Computed values

[r2SCAN+D3(BJ)] CuAgBr2 (copper silver bromide) (P-4m2) (remark: doubtful: it includes the strain energy of another functional's geometry): energy relative to the composition-weighted average of CuBr and AgBr in their F-43m forms = 4.955 meV atom⁻¹
[r2SCANh] CuAg3Br4 (copper silver bromide) (P-43m) (remark: doubtful: it includes the strain energy of another functional's geometry): energy relative to the composition-weighted average of CuBr and AgBr in their F-43m forms = 3.509 meV atom⁻¹